Simulation summary

* tetragonal BaMg₂Pt₂ (space group I4/mmm): r2SCAN meta-GGA electron occupation of the 5p subshell per barium atom 6.0, EF-referenced center of mass of the occupied Ba 5p partial DOS -13.51 eV, electron occupation of the 5d subshell per platinum atom 9.5, EF-referenced center of mass of the occupied Pt 5d partial DOS -3.02 eV
* monoclinic Ba₃CuIn (space group C2/m): r2SCAN meta-GGA electron occupation of the 5p subshell per barium atom 6.0, EF-referenced center of mass of the occupied Ba 5p partial DOS -14.42 eV, electron occupation of the 3d subshell per copper atom 9.9, EF-referenced center of mass of the occupied Cu 3d partial DOS -3.01 eV, electron occupation of the 5s subshell per indium atom 1.7, EF-referenced center of mass of the occupied In 5s partial DOS -4.93 eV
* tetragonal Y₅Ga₂As (space group I4/mcm): r2SCAN meta-GGA electron occupation of the 4d subshell per yttrium atom 2.0, EF-referenced center of mass of the occupied Y 4d partial DOS -1.81 eV, electron occupation of the 4s subshell per gallium atom 1.2, EF-referenced center of mass of the occupied Ga 4s partial DOS -6.39 eV, electron occupation of the 4p subshell per gallium atom 2.5, EF-referenced center of mass of the occupied Ga 4p partial DOS -1.75 eV
* monoclinic Mn₂(SO₄)₃ (space group C2/c): r²SCAN+U electron occupation of the 3d subshell per manganese atom 4.9, occupied Mn 3d band centre relative to the VBM -3.35 eV, electron occupation of the 3p subshell per sulfur atom 1.2, occupied S 3p band centre relative to the VBM -6.25 eV, electron occupation of the 2p subshell per oxygen atom 4.9, occupied O 2p band centre relative to the VBM -3.08 eV